Compound	Space group	System	Method	Remark	Result
Ru(PF2)* → Ru* + PF2* on the Ru(0001) surface	-	-	rev-vdW-DF2	the saddle has no imaginary mode on a rigid slab	Ru–P distance in the transition state, breaking bond 3.99 Å; net atomic Bader charges summed over the adsorbate in the transition state -0.19 e; ΔE_ZPE‡ for the forward reaction 0.00 eV
Hf(NEtMe)4 adsorbed on amorphous SiO2 with 2.1 OSiMe3 and 2.1 OH per nm²	-	molecular adsorbate, areal density 0.69 nm⁻²	r²SCAN+rVV10	not checked against measurements; one small patch, and a learned potential made the glass; the surface is metastable, as it has a lower form	binding energy to the surface (negative if bound) -0.96 eV
gas-phase reaction Al(N(CH3)2)3 → Al(CH3NCH2)(N(CH3)2)2 + H	-	-	r²SCAN+rVV10//PBE0-D3(BJ)	not checked against measurements	reaction enthalpy at 298 K 358.3 kJ/mol
gas-phase reaction WF5(NHMe) → WF5 + NHMe	-	-	a collision-limit estimate on r²SCAN-D4//PBE0-D3(BJ)	not checked against measurements	log10 of an upper bound on the high-pressure rate constant in s⁻¹ at 200 °C -16.4; log10 of an upper bound on the high-pressure rate constant in s⁻¹ at 300 °C -10.0; log10 of an upper bound on the high-pressure rate constant in s⁻¹ at 400 °C -5.6
bare (111)-oriented iridium surface	-	C atom (bonded to 3 C and Pt) of intact adsorbed Pt(MeCp)Me3, surface coverage 0.98 nm⁻²	r²SCAN on r²SCAN+rVV10 geometries	-	Q_Bader of C (ground state) -0.12 e; Bader charge of C with the core hole (hole charge included) -1.20 e; gain in QTAIM electron population of the adsorbate due to the core hole (exaggerates the charge transfer) 0.82
monoclinic HZO	P21, No. 4	silicon in an interstitial position (Si_{i}), ordered alloy, under the most favorable growth conditions for the defect, Δμ_Si = -0.02 eV relative to the elemental phase	r²SCAN with HSE06 band edges	a lower state may be missing; not checked against measurements	E_form at the VBM (q = +3) -5.74 eV; E_form at the VBM (q = +2) -2.25 eV; E_form at the VBM (q = +1) 1.99 eV; E_form at the VBM (q = 0) 6.17 eV; E_form at the VBM (q = -1) 11.14 eV; E_form at the VBM (q = -2) 15.77 eV
In-Ga-Zn oxide (amorphous, 3:1:2 metal atomic ratio)	-	interstitial H (charge 0; as H on metal; nearest metals Zn at 1.9 Å, In at 2.1 Å, In at 2.4 Å, Zn at 2.8 Å and In at 3.3 Å)	r2SCAN meta-GGA	not checked against measurements; a learned potential made the glass; the structure isn't a minimum in HSE06; this form is never the stable one in HSE06	RMS field spread σ_B of the whole In, Ga and H EPR hyperfine pattern about its center of gravity 30.3 mT; rms EPR linewidth ΔB_rms (whole pattern, In, Ga and H hyperfine structure, top-contributing nucleus left out) 17.6 mT; participation ratio P of the spin distribution (~170-atom cell, whole cell = 1) 0.047
bare (110)-oriented molybdenum surface	-	C atom (in C4F4; bonded to 2 C, and to 3 Mo of the surface) of reacted hexafluorobutadiene (split into C4F4 (on Mo) and 2 × F (on Mo)), surface coverage 0.89 nm⁻²	RPBE ΔSCF on r²SCAN+rVV10 geometries	not checked against measurements; other products may be lower	core-level C 1s binding-energy shift (relative to C bonded to 2 C and F in gaseous C4F6, after adding the adsorbate-free surface's work function) -5.72 eV
gas-phase reaction AlBr3(NCMe) → AlBr3 + MeCN	-	NCMe: acetonitrile	a collision-limit estimate on ωB97M-V//PBE0-D3(BJ)	not checked against measurements	log10 of an upper bound on the high-pressure rate constant in s⁻¹ at 200 °C 5.2; log10 of an upper bound on the high-pressure rate constant in s⁻¹ at 300 °C 7.4; log10 of an upper bound on the high-pressure rate constant in s⁻¹ at 400 °C 8.9
CuCl2(001) slab	-	reaction Cu* + 2 Cl* + H2(g) → Cu vacancy + CuHCl(g) + HCl(g) at a top Cu atom (originally bonded to 4 Cl), 1.67 nm² surface cell	HSE06-D3(BJ)//r²SCAN+rVV10	r2SCAN+rVV10 missed its lab check on which materials etch; a lower magnetic state may exist; its electronic state is in doubt	ΔE_rxn per atom removed (overall reaction) 4.82 eV
SiO2/Si(001)	-	O atom (bonded to 2 Si at 1.62 to 1.66 Å with an angle of 156°; 2.5 Å from the defect's centre; 0.3 Å into the amorphous SiO2 from the interface) at an O vacancy (charge 0; 0.5 Å into the amorphous SiO2 from the interface) in a stack	PBEsol ΔSCF on HSE06 geometries	atoms' shifts narrowly missed their lab check; one small model of the interface	O 1s BE shift (reference: mean peak position inside the amorphous SiO2, defect absent) -1.23 eV; initial-state component of the O 1s binding-energy shift, referenced to the average peak position inside the pristine a-SiO2 0.09 eV; final-state contribution to the O 1s core-level shift relative to the mean line inside defect-free amorphous SiO2 -1.32 eV
a-SiC:H with 42 at.% H (modeled as Si40C44H60)	-	reaction Si-CH3 + NH3 → Si-NH2 + CH4 of one molecule with one Si-CH3 bond, at a representative 1.89 Å Si–C bond, with the attacked Si coordinated by 4 C, and the leaving C by 3 H and 1 Si at 104°, 109° and 122° to that bond	PBE0-D3(BJ) on r²SCAN+rVV10 geometries	the same calculation in r2SCAN+rVV10 missed its lab check on reaction energies; the glass is a bond-switching model	ΔE_rxn (vs. free molecule + empty glass, by-product removed to the gas phase, negative = favourable) -0.69 eV